Computed values

Q: What does PBEsol give for the band of the O-H stretch of weakly hydrogen-bonded OH bonded to Si (one mode per cell) at the reacting site before the step O-SiMe3* + InMe3 → O-InMe2* + SiMe4 (earlier: SiMe3(NMe2) binds at O-H and loses NMe2 as HNMe2) on α-cristobalite SiO2(101) with 4.9 single silanols per nm² (1.6 nm² cell)?
A: The mean length of the stretching bonds is 0.978 Å.